DFT results

compound	space group	case	functional	result
rhombohedral Ca$_{6}$EuO(PO$_{4}$)$_{4}$	R$\bar{3}$m	151Eu Mössbauer effect	DFT (r2SCAN)	isomer shift against EuF3 (Eu) -16.6 mm/s; quadrupole coupling (Eu) 18.94 mm/s; field gradient Vzz (Eu) 15.1 ×10²¹ V/m²; field gradient's asymmetry (Eu) 0.00
tetragonal Cs$_{2}$EuAt$_{4}$	I4/mmm	151Eu Mössbauer effect	r2SCAN+rVV10	isomer shift against EuF3 (Eu) -12.9 mm/s; quadrupole coupling (Eu) -3.31 mm/s; field gradient Vzz (Eu) -2.64 ×10²¹ V/m²; field gradient's asymmetry (Eu) 0.00
EuTe4U	Imm2	151Eu Mössbauer parameters	r2SCAN+rVV10	isomer shift against EuF3 (Eu) -8.3 mm/s; quadrupole coupling (Eu) 2.14 mm/s; field gradient Vzz (Eu) 1.71 ×10²¹ V/m²; field gradient's asymmetry (Eu) 0.84
EuPd2P2	I4/mmm	151Eu Mössbauer spectrum	DFT (r2SCAN)	isomer shift against EuF3 (Eu) -8.7 mm/s; quadrupole coupling (Eu) -2.81 mm/s; field gradient Vzz (Eu) -2.24 ×10²¹ V/m²; field gradient's asymmetry (Eu) 0.19
trigonal Eu$_{2}$O$_{2}$S	P$\bar{3}$m1	151Eu Mössbauer effect	DFT (r2SCAN)	isomer shift against EuF3 (Eu) 0.6 mm/s
tetragonal EuOs$_{2}$P$_{2}$	I4/mmm	151Eu Mössbauer effect	DFT (r2SCAN)	isomer shift against EuF3 (Eu) -10.0 mm/s; quadrupole coupling (Eu) -11.59 mm/s; field gradient Vzz (Eu) -9.22 ×10²¹ V/m²; field gradient's asymmetry (Eu) 0.00
orthorhombic C$_{7}$H$_{4}$EuO$_{5}$P	Pna2$_{1}$	151Eu Mössbauer effect	r2SCAN+rVV10	isomer shift against EuF3 (Eu) 1.1 mm/s
tetragonal EuOsIrSi$_{2}$	I$\bar{4}$m2	151Eu Mössbauer effect	DFT (r2SCAN)	isomer shift against EuF3 (Eu) -6.4 mm/s; quadrupole coupling (Eu) -19.87 mm/s; field gradient Vzz (Eu) -15.8 ×10²¹ V/m²; field gradient's asymmetry (Eu) 0.00
orthorhombic Na$_{3}$Eu(CO$_{3}$)$_{3}$	Ama2	151Eu Mössbauer effect	DFT (r2SCAN)	isomer shift against EuF3 (Eu) -0.3 mm/s
tetragonal EuTa$_{2}$O$_{6}$	P4/mmm	151Eu Mössbauer effect	DFT (r2SCAN)	isomer shift against EuF3 (Eu) -11.9 mm/s; quadrupole coupling (Eu) -1.58 mm/s; field gradient Vzz (Eu) -1.26 ×10²¹ V/m²; field gradient's asymmetry (Eu) 0.00
rhombohedral Eu$_{3}$Zn$_{2}$Sb$_{3}$O$_{14}$	R$\bar{3}$m	151Eu Mössbauer effect	DFT (r2SCAN)	isomer shift against EuF3 (Eu) 0.7 mm/s
trigonal EuMn$_{2}$As$_{2}$	P$\bar{3}$m1	151Eu Mössbauer effect	DFT (r2SCAN)	isomer shift against EuF3 (Eu) -10.2 mm/s; quadrupole coupling (Eu) -1.47 mm/s; field gradient Vzz (Eu) -1.17 ×10²¹ V/m²; field gradient's asymmetry (Eu) 0.00
melilite-type Eu$_{2}$Be$_{2}$SiO$_{7}$	-	151Eu Mössbauer effect	DFT (r2SCAN)	isomer shift against EuF3 (Eu) 1.4 mm/s
tetragonal EuZn$_{2}$Sn$_{2}$	P4/nmm	151Eu Mössbauer effect	DFT (r2SCAN)	isomer shift against EuF3 (Eu) -12.5 mm/s; quadrupole coupling (Eu) 4.66 mm/s; field gradient Vzz (Eu) 3.71 ×10²¹ V/m²; field gradient's asymmetry (Eu) 0.00
orthorhombic CaEuAu$_{2}$In$_{4}$	Amm2	151Eu Mössbauer effect	DFT (r2SCAN)	isomer shift against EuF3 (Eu) -9.7 mm/s; quadrupole coupling (Eu) 12.85 mm/s; field gradient Vzz (Eu) 10.2 ×10²¹ V/m²; field gradient's asymmetry (Eu) 0.65
xenotime-type EuAsO$_{4}$	-	151Eu Mössbauer effect	DFT (r2SCAN)	isomer shift against EuF3 (Eu) 1.8 mm/s